DFT results

crystal, symmetry, system, method, remark, result
"TiN (100), bare", -, "(2,4-dimethylpentadienyl)(ethylcyclopentadienyl)ruthenium adsorbed on a full inhibitor layer of 3-hexyne (bound by hexyne → C6H9* + ½ H2; 2.8 per nm²), less one molecule per cell,, 1.78 nm² cell", transition-state theory on optB88-vdW//r2SCAN+rVV10, not checked against measurements; its electronic state is in doubt; with estimated vibrations, activation energy for molecular desorption from the Arrhenius equation at 250 °C 1.07 eV; log10(k_des/s⁻¹) for molecular desorption at 150 °C 6.1; log10(k_des/s⁻¹) for molecular desorption at 250 °C 8.6; log10(k_des/s⁻¹) for molecular desorption at 350 °C 10.2
2H-aluminum nitride, -, "interstitial C, net spin 1 μB at charge +1 and 2 μB at charge 0", DD-r2SCAN, the spin is unsure, "mass-weighted structural difference ΔQ = (Σ m_i ΔR_i²)^½ between charge states +1 and 0 1.47 amu^½ Å; max. atomic displacement, +1/0 0.24 Å"
"dissociative electron ionisation of an isolated RuO2 molecule giving neutral RuO, O⁺ and 2 outgoing electrons", -, -, PBE0-D3(BJ)//ωB97X-D3(BJ), not checked against measurements, thermodynamic threshold (T = 0 K) 18.79 eV
clean RuAl(110) slab, -, "Zn atom (bonded to 2 C, and to 2 Al and 2 Ru of the surface) of intact adsorbed ZnEt2, coverage 1.00 per nm²", r2SCAN+rVV10, "at best metastable, as a reacted form is lower", length of the Zn–C bond 2.01 Å; length of the shortest bond from zinc to surface aluminum 2.57 Å; d_max(Zn–Al) to the surface 2.59 Å; length of the shortest bond from zinc to surface ruthenium 2.64 Å; d_max(Zn–Ru) to the surface 2.65 Å; height z (z = 0 at the top heavy atom of the adsorbate-free surface) 1.9 Å
non-crystalline In–Ga–Zn oxide with [In]:[Ga]:[Zn] = 1:3:2, -, "O atom (neighbours Zn at 1.83 Å (which has 3 O), Ga at 1.85 Å (4 O), In at 2.30 Å (5 O); 2.68 Å from the defect) at an O vacancy (charge +1; the missing O was bonded to 2 In and 2 Zn; nearest metals In at 1.9 Å, In at 2.3 Å, Zn at 2.3 Å, Zn at 2.4 Å and Zn at 3.4 Å)", LAK on r2SCAN geometries, a learned potential made the glass; this form is never the stable one in HSE06, l = 0 component of the spin population in the atom's PAW augmentation sphere 0.013 electrons; spin-up minus spin-down p occupancy of the atom's PAW sphere 0.037 electrons
first transition state in the aqueous cleavage of the Si-C bond of Si(OH)3-CH2SiH3 (a cluster model of SiC or SiCO) by HF2⁻, -, "4 further explicit waters, etchant at 1 mol/L, associative path; at this point: Si-F forms", ωB97M-V/SMD//B3LYP-D4, -, WBI(Si–C_leaving) 0.78; q_IAO(central Si) 1.81 e; charge of the departing C atom in the intrinsic atomic orbital basis -1.12 e; Wiberg bond index (WBI) for the incipient Si–F bond 0.18
non-crystalline In–Ga–Zn oxide with [In]:[Ga]:[Zn] = 1:1:2, -, "In atom (with a share of the trapped electrons; neighbours O at 2.12, 2.35 and 2.44 Å; nearest metal Zn at 2.85 Å; 2.89 Å from the defect) at interstitial H (charge -1; as a hydroxyl; nearest metals Zn at 2.3 Å, Zn at 2.5 Å, Zn at 2.6 Å, In at 2.9 Å and Zn at 2.9 Å)", DFT (r2SCAN), "such values missed their lab check, which had only other elements; a learned potential made the glass; it may ionize in a larger cell; metals trap two of the electrons, and in HSE06 such forms are almost never as stable as charge +1; includes a lasting rearrangement of the glass", ¹¹⁵In NQCC (C_Q) -364 MHz; EFG asymmetry parameter η 0.20
amorphous InGaZnO4, -, "O atom (neighbours Ga at 1.91 Å (which has 5 O), In at 2.11 Å (5 O), In at 2.15 Å (6 O); 2.41 Å from the defect) at an O vacancy (charge 0; the missing O was bonded to 1 In and 3 Ga; nearest metals Ga at 1.8 Å, Ga at 2.3 Å, Ga at 2.3 Å, In at 2.4 Å and Ga at 3.6 Å)", r2SCAN ΔSCF, not checked against measurements; a learned potential made the glass; it may ionize in a larger cell, ΔBE(O 1s) relative to the O mean in the defect-free film -0.50 eV
monoclinic hafnia, "P21/c, no. 14", "Ta on the Hf site, charge -1, spin 1, about C1 symmetry, nucleus: O with 3 Hf at 2.12 to 2.21 Å and 1 Ta at 2.24 Å, 2.24 Å from the atom with the most spin", r2SCAN on HSE06 geometries, -, electric quadrupole interaction constant eQV_zz/h of O-17 -1.21 MHz; local spin population from Voronoi analysis 0.052 electrons
gas-phase dissociative ionization e⁻ + Si(OH)2(OEt)2 → Si(OH)2(OEt) + OEt⁺ (rearranged) + 2 e⁻, -, -, ωB97M-V//ωB97X-D3(BJ), not checked against measurements, thermodynamic threshold (T = 0 K) 11.59 eV
one Ir atom on free-standing monolayer 1T-PtSe2 with one Se vacancy in the upper face, -, -, HSE06+rVV10 on r2SCAN+rVV10 geometries, the same calculation in r2SCAN+rVV10 missed its lab check, "binding energy at the most stable site, relative to the free atom (positive = bound) 5.59 eV; energy at the most stable site relative to an adatom on the pristine sheet -2.20 eV"
Nb(110) with its terrace covered by 0.8 F per nm², -, "etch step *NbOF + *F → NbOF2(g) (the Nb is an adatom, and takes F from the terrace), 1.23 nm² cell", r2SCAN+rVV10, not checked against measurements; a higher saddle may lie on the way, activation energy barrier 0.67 eV; E_TS − E_products(ads) 0.09 eV